Simulation summary

r2SCAN with a full core hole run on am-InGaZnO4, O atom (neighbours Ga at 1.85 Å (which has 5 O), In at 2.14 Å (6 O), In at 2.24 Å (6 O)), defect-free quenched configuration #2, spectral broadening 1 eV, measured ZnO peak used as the energy calibration standard (remark: such values missed their lab check; a learned potential made the glass) finished: onset energy of the oxygen K-edge NEXAFS spectrum at the 0.25 Mb level = 531.49 eV, normalized first moment of the O K-edge XAS spectrum over 528–548 eV = 538.40 eV, E_peak (O K-edge XAS, peak 1 of 3) = 532.9 eV, O K-edge absorption peak energy (2nd of 3 peaks) = 539.9 eV, energy position of peak 3 of 3 in the O K-edge absorption spectrum = 546.8 eV